Simulation summary

| formula | case | method | remark | result |
|---|---|---|---|---|
| free-standing slab model of the anatase (I41/amd) TiO<sub>2</sub> (101) surface containing 6 cation layers | 2×1 surface cell, unpassivated surfaces, 2 Gd_Ti and 1 V_O per 39 Å² supercell, dopants in the central layers of the slab | r2SCAN on r2SCAN+rVV10 geometries | not checked against measurements | solution energy (taking up bixbyite Gd2O3 and giving off rutile TiO2) 0.943 eV per Gd; magnitude of the change on doping in the vacuum-level step 0.26 eV |
| unsupported 6-cation-layer (010) slab cleaved from ferroelectric o-Hf<sub>0.5</sub>Zr<sub>0.5</sub>O<sub>2</sub> (Pca21) | polarization parallel to c, Hf–Zr alternating plane stacking, 2 by 1 cell, uncovered surfaces, 2 Gd for Hf with 1 O vacancy per 53 Å² of cell area, dopants mid-slab | PBEsol on r2SCAN+rVV10 geometries | not checked against measurements; the doped film is only metastable; includes a rearrangement of a face | solution energy (taking up bixbyite Gd2O3 and giving off monoclinic HfO2) -0.189 eV per Gd; magnitude of the change on doping in the vacuum-level step 0.06 eV |